Computed values

GGA-PBE gives the (001) facet of pyrite-type PtSb$_{2}$ (6.5 Å thick) (remark: doubtful: the gap is so narrow that the bands may be crossed or inverted) a calculated band gap E$_{g}$ of 0.14 eV. As measured, bulk PtSb2 (Pa-3) has a band gap of 0.1 eV (indirect, approximate, optical absorption).

GGA-PBEsol gives the (111) surface of K2Te (space group Fm-3m) (4.8 Å film) (remark: doubtful: it includes the strain energy of another functional's geometry) a surface energy per unit area of 0.16 J m-2.

r2SCAN+D3(BJ) gives a sheet of GaS (space group No. 187) (thickness of 4 layers) an effective mass of electrons of 0.48 mₑ.

HSE gives BiSbI$_{6}$ (space group No. 146) a calculated direct band gap of 2.740 eV.